Calculations on an unsupported nanowire of diameter 0.43 nm with its axis along [001], made of Al3Ti (I4/mmm) (D022 structure, 8 atoms per repeat, as Al6Ti2, 300 K, current along the wire) with RPBE on rescaled r2SCAN geometries (remark: not checked against measurements; partly reconstructed from the ideal cut) yield a conductance in the ballistic limit (Fermi energy shifted by -0.2 eV) of 2.75 G₀, a conductance in the ballistic limit (Fermi energy shifted by -0.1 eV) of 2.16 G₀, a conductance in the ballistic limit (Fermi energy shifted by +0.1 eV) of 2.00 G₀ and a conductance in the ballistic limit (Fermi energy shifted by +0.2 eV) of 1.91 G₀.

Calculations on a free-standing 0.87 nm diameter [2-1-10] nanowire of Ti (P63/mmc) (10 atoms per repeat, 300 K, current along the wire) with r²SCAN (remark: not checked against measurements; magnetic here, unlike the bulk, perhaps spuriously; functionals differ widely on its moments; a lower magnetic state may have been missed) yield a conductance in the ballistic limit (Fermi energy shifted by -0.2 eV) of 6.12 G₀, a conductance in the ballistic limit (Fermi energy shifted by -0.1 eV) of 6.32 G₀, a conductance in the ballistic limit (Fermi energy shifted by +0.1 eV) of 5.40 G₀ and a conductance in the ballistic limit (Fermi energy shifted by +0.2 eV) of 3.73 G₀.